Computed values

Ba2Bi3 [Immm, No. 71]
functional: r2SCAN+rVV10
E_f: -1.0 eV atom⁻¹

La3InBr3 [Pm-3m, No. 221]
functional: r2SCAN+rVV10
E_f: -1.5 eV atom⁻¹

CaAl2As2 [R-3m, No. 166]
functional: r2SCANh
E_f: -0.8 eV atom⁻¹

Ti2VO5 [Cc, No. 9]
functional: r2SCANh
E_f: -3.2 eV atom⁻¹

MgBe2Se3 [Cmc21, No. 36]
functional: HSE
E_f: -1.1 eV atom⁻¹

BaGeN2 [Pbca]
functional: r²SCAN
E_f: -0.6 eV atom⁻¹

ordered ZrSe1.5S1.5 [Pm, No. 6]
functional: optB86b-vdW
E_f: -1.2 eV atom⁻¹

MgVO3 [Cmcm, No. 63]
functional: r²SCAN
E_f: -2.8 eV atom⁻¹

Zr5Al3C [P63/mcm, No. 193]
functional: r²SCAN
E_f: -0.6 eV atom⁻¹

MgMoO4 [I41/a]
functional: HSE
E_f: -2.2 eV atom⁻¹
observed: MgMoO4 (monoclinic, C2/m): formation enthalpy = -1400.4 kJ/mol (298 K)

Ba7Ca2Mn3Nb2O20 [R-3m, No. 166]
functional: r2SCAN+U
E_f: -2.9 eV atom⁻¹

SrZrO3 [Cmcm, No. 63]
functional: HSE
E_f: -3.4 eV atom⁻¹
observed: SrZrO3 (Pnma): formation enthalpy = -1767.3 kJ/mol (298 K)

Cu16Zn8Sn7ReS32 [I-4]
functional: r²SCAN
E_f: -0.5 eV atom⁻¹

LaRhGe2 [Cmcm]
functional: r²SCAN
E_f: -0.9 eV atom⁻¹

Be2Sn2As3P [C2]
functional: HSE
E_f: -0.3 eV atom⁻¹

CaNbO4 [P-1, No. 2]
functional: HSE
E_f: -2.7 eV atom⁻¹

Ba5SrO6 [C2/m]
functional: GGA-PBEsol
E_f: -2.6 eV atom⁻¹

4Hb-TaSe2 [P63/mmc]
functional: r2SCAN+rVV10
E_f: -0.9 eV atom⁻¹

Lu2MoTc3 [P63/mmc, No. 194]
functional: r²SCAN
E_f: -0.2 eV atom⁻¹

Ba3Hf2O7 [I4/mmm, No. 139]
functional: r2SCAN+rVV10
E_f: -3.6 eV atom⁻¹

cubic Ag3PO4
functional: HSE
E_f: -1.2 eV atom⁻¹
observed: formation enthalpy = -990 kJ/mol, or -1.28 eV/atom (cubic, 298 K)

alpha-Nb2C [Pnma, No. 62]
functional: r2SCAN+rVV10
E_f: -0.6 eV atom⁻¹
observed: Nb2C (phase not stated): formation enthalpy = -190 kJ/mol (298 K)

ZrNb2 [I4/mmm, No. 139]
functional: r²SCAN
E_f: 0.1 eV atom⁻¹

TiNb4C4 [C2/m, No. 12]
functional: r²SCAN
E_f: -0.8 eV atom⁻¹